r²SCAN+rVV10 gives the reaction C(CH3)3* → H* + CH2C(CH3)2(g) (β-hydride elimination; the group's β H atom goes to a surface Ge atom that is two bonds from its site) at the two atoms of one dimer (Ge-C(CH3)3 and Ge-H) on otherwise bare Si(001)-2×1 with a single-atomic-layer Ge termination (periodic surface cell, 2.36 nm²) (remark: not checked against measurements; a state with two lone dangling bonds may have a lower, spin-polarized form) an energy of reaction to the adsorbed products (desorption not included) of 0.83 eV.
rev-vdW-DF2 gives MoOCl(ads) → MoO(ads) + Cl(ads) on Si-terminated Mo3Si(110) (remark: this method puts whole depositions too far uphill) an energy of reaction with all species adsorbed separately of 0.60 eV.
r²SCAN+rVV10//rev-vdW-DF2 predicts that the step in which adsorbed CHC(C)O and adsorbed O react to give adsorbed CC(C)O and adsorbed OH on Mo(111) (remark: not checked against measurements) has an energy of reaction with all species adsorbed separately of 0.95 eV.
r²SCAN+rVV10 gives the reaction AlMe2(OiPr) → AlMe(OiPr)* + Me* (AlMe2(OiPr) = isopropoxodimethylaluminium) at a full inhibitor layer of acetic acid (bound by AcOH → C2H3O2* + ½ H2; 6.7 per nm²) on bare Cu(111) surface (simulation cell cross-section 1.48 nm²) (remark: not checked against measurements; the inhibitors move aside, over an unknown barrier) a reaction energy from the separated reactants to the adsorbed products of -1.51 eV.
rev-vdW-DF2//r²SCAN+rVV10 predicts that the reaction SiMe2(nBu)(NMe2) → C8H20NSi* + H* (by C-H scission; SiMe2(nBu)(NMe2) = butyl(dimethylamino)dimethylsilane) on bare Ru(0001) (1.01 nm² cell) (remark: not checked against measurements) has a ΔEr for forming the adsorbed products from the non-interacting reactants, with the surface annealed of -2.10 eV.
rev-vdW-DF2 gives CH2NH2(ads) → CH2NH(ads) + H(ads) on Si-terminated NbSi2(10-12) (remark: not checked against measurements) an energy of reaction with all species adsorbed separately of -0.08 eV.
rev-vdW-DF2//r²SCAN+rVV10 gives the reaction BuNH2* → BuNH2 at a full inhibitor layer of butylamine (bound by BuNH2 + OH* → C4H10N* + H2O; 3.6 per nm²) on amorphous Al2O3 surface with an OH density of 7.2 nm⁻² (simulation cell cross-section 1.11 nm²) (remark: r2SCAN+rVV10 missed its lab check on layers' densities and losses; one patch of a glass that a learned potential made; other bonds change too; the slab has a lower form) a ΔE_rxn to the separated products of 0.90 eV.
RPBE//rev-vdW-DF2 predicts that the reaction CH2C* → CH2* + C* on Ir(211) (remark: not checked against measurements) has an energy of reaction with all species adsorbed separately of 0.04 eV.
r²SCAN+rVV10 predicts that the reaction As-Se + H2O → As-OH + H-Se of one molecule with one As-Se bond in non-crystalline As2Se3 (at one 2.4 Å bond picked as typical, with the attacked As bonded to 3 Se, and the leaving Se to 1 Se and 1 As at an angle of 97° to the bond) (remark: this method missed its lab check on reaction energies; a learned potential made the glass) has a ΔrE relative to the infinitely separated molecule and glass, negative if exoergic of 0.65 eV.
r²SCAN+rVV10//rev-vdW-DF2 predicts that the dissociation of Al(iPr-AMD)(CH3)2* into Al(CH3)2* and iPr-AMD* on the Al/Co-terminated CoAl(110) surface (iPr-amd: N,N'-diisopropylacetamidinate) (remark: this method puts whole depositions too far uphill; the slab's lower magnetic state isn't used) has an energy of reaction with all species adsorbed separately of -0.28 eV.
HSE06-D3(BJ)//r²SCAN+rVV10 predicts that the reaction BH* → B* + H* (decomposition of an adsorbed fragment; the group's H moves to a surface Si atom that is two bonds from its site) bridging the two atoms of one dimer (Si and Si) on Si(001)-(2×1) with no spectator adsorbates around the reaction site (periodic surface cell, 2.36 nm²) (remark: not checked against measurements) has a net energy change on reaction, ΔE of 0.73 eV.
rev-vdW-DF2 on r²SCAN+rVV10 geometries gives the reaction Sr-O + H2O → Sr-OH + H-O of one molecule with one Sr-O bond in non-crystalline SrTiO3 (site: one bond selected for low TS energy, length: 2.76 Å, attacked Sr neighbours: 7 O, leaving O neighbours: 2 Ti + 2 Sr, angles to the bond at O: 93°, 95°, 135°) (remark: the same calculation in r2SCAN+rVV10 missed its lab check on reaction energies; a learned potential made the glass; other bonds change too; the search is unsure in glasses with a metal; the attacked bond doesn't fully break) a ΔrE relative to the infinitely separated molecule and glass, negative if exoergic of -0.62 eV.